Calculated properties

Tl2BaO2 (space group R-3m) was studied in r2SCAN+rVV10, where its volumetric mass density equals 8.63 g/cm^3, its decomposition energy ΔE_d (compound minus competing phases) equals 28 meV atom⁻¹ and its cohesive energy equals 4.08 eV per atom.

Within r2SCAN meta-GGA, Cu4WO5 (space group I4) is found to have a net magnetization of 0.0 μ_B/atom.